{"compound": "tetragonal strontium titanate", "space_group": "P4mm", "system": "cell parameters taken from BaTiO3", "method": "GGA-PBEsol", "remark": "doubtful", "hole mass (harmonic mean over directions) [m_e]": 1.261}
{"compound": "rhombohedral LiBi2NbO6", "space_group": "R3", "method": "GGA-PBEsol", "remark": "doubtful", "hole mass (harmonic mean over directions) [m_e]": 2.023}
{"compound": "rhombohedral Ac2SeH4", "space_group": "R-3m", "method": "GGA-PBEsol", "hole mass (harmonic mean over directions) [m_e]": 0.359, "shear modulus (Hill average) [GPa]": 38.77, "Young's modulus (Hill average) [GPa]": 97.53, "elastic constant C11 [GPa]": 137.7, "elastic constant C12 [GPa]": 43.45}
{"compound": "sigma-nickel pyrophosphate", "method": "GGA-PBEsol", "remark": "not the ground state", "hole mass (harmonic mean over directions) [m_e]": 1.776, "largest spin moment on one atom [μB]": 1.619}
{"compound": "triclinic HfZr2S5Te", "space_group": "P1", "method": "r2SCAN+D3(BJ)", "hole mass (harmonic mean over directions) [m_e]": 0.470}
{"compound": "cubic neon", "space_group": "Fm-3m", "method": "optB86b-vdW", "remark": "doubtful", "hole mass (harmonic mean over directions) [m_e]": 5.652}
{"compound": "tetragonal carbon disulfide", "space_group": "P4_2/mnm", "system": "under 0.5 GPa pressure", "method": "HSE06+D3", "remark": "doubtful", "hole mass (harmonic mean over directions) [m_e]": 0.893}
{"compound": "KCdInCl6", "space_group": "P312", "system": "on the lattice of RbCdInCl6", "method": "GGA-PBEsol", "remark": "doubtful", "hole mass (harmonic mean over directions) [m_e]": 4.509}
{"compound": "rhombohedral Bi6O8Se", "space_group": "R-3", "system": "cell parameters taken from Bi6O8S", "method": "r²SCAN", "remark": "doubtful", "hole mass (harmonic mean over directions) [m_e]": 1.697}
{"compound": "monoclinic Zn2LuSbO6", "space_group": "C2/m", "method": "r²SCAN", "remark": "doubtful", "hole mass (harmonic mean over directions) [m_e]": 1.354}
{"compound": "rhombohedral CdIn2SiO6", "space_group": "R3", "system": "[0001] axis strained uniaxially by +3%", "method": "r²SCAN", "remark": "doubtful", "hole mass (harmonic mean over directions) [m_e]": 2.375}
{"compound": "monoclinic C6H4N2O4", "space_group": "P2_1/c", "method": "r2SCAN+D3(BJ)", "remark": "doubtful", "hole mass (harmonic mean over directions) [m_e]": 4.851}
{"compound": "Cs2BaPb2Te4", "space_group": "C2/m", "method": "GGA-PBEsol", "hole mass (harmonic mean over directions) [m_e]": 0.995}
{"compound": "tetragonal ordered HgGe0.5Si0.5P2", "space_group": "I-4", "method": "r²SCAN", "hole mass (harmonic mean over directions) [m_e]": 0.184}
{"compound": "monoclinic SbAs3Te6", "space_group": "P2_1/m", "system": "+3.6% (001) biaxial strain", "method": "r²SCAN", "hole mass (harmonic mean over directions) [m_e]": 0.374, "energy relative to the unstrained cell [meV/atom]": 9.603, "mean in-plane stress, positive in tension [GPa]": 1.284}
{"compound": "Hf4SnS9Se", "space_group": "P3m1", "system": "at 4 GPa", "method": "TASK", "hole mass (harmonic mean over directions) [m_e]": 0.360}
{"compound": "rhombohedral NaIn4I5", "space_group": "R-3m", "method": "GGA-PBEsol", "hole mass (harmonic mean over directions) [m_e]": 0.303, "shear modulus (Hill average) [GPa]": 7.02, "Young's modulus (Hill average) [GPa]": 18.61, "elastic constant C11 [GPa]": 26.20, "elastic constant C12 [GPa]": 10.34}
{"compound": "gray selenium", "system": "[11-20] axis strained uniaxially by +4.5%", "measured": "unstrained Se (trigonal, P3121): hole mass 1.4 m_e (density-of-states)", "method": "LDA", "remark": "doubtful: it relaxed to a cell whose proportions differ from the given one's by over 8%", "hole mass (harmonic mean over directions) [m_e]": 0.177, "energy relative to the unstrained cell [meV/atom]": 3.697, "uniaxial stress, positive in tension [GPa]": 1.057}
{"compound": "monoclinic LiCaFeO3", "space_group": "C2", "method": "HSE", "hole mass (harmonic mean over directions) [m_e]": 2.805, "largest spin moment on one atom [μB]": 4.154}
{"compound": "orthorhombic NaAsF4", "space_group": "Pmn2_1", "method": "GGA-PBEsol", "remark": "doubtful", "hole mass (harmonic mean over directions) [m_e]": 3.417}
{"compound": "monoclinic hafnium trisulfide", "space_group": "P2_1/m", "system": "[100] axis strained uniaxially by +1.5%", "method": "TASK", "hole mass (harmonic mean over directions) [m_e]": 0.883}
{"compound": "Sr2AlNbO6", "space_group": "Fm-3m", "system": "+2.25% biaxial strain in the (111) plane, other dimensions held", "method": "r²SCAN", "remark": "doubtful: the result may have an error that comes from the set-up or the analysis", "hole mass (harmonic mean over directions) [m_e]": 1.285}
{"compound": "triclinic C22H18O2", "space_group": "P-1", "system": "under 1 GPa pressure", "method": "rVV10", "remark": "doubtful", "hole mass (harmonic mean over directions) [m_e]": 3.373}
{"compound": "Pb2Mg6Se4Te3S", "space_group": "Fmm2", "system": "-3% biaxial strain in the (001) plane, other dimensions held", "method": "GGA-PBEsol", "remark": "doubtful", "hole mass (harmonic mean over directions) [m_e]": 1.639}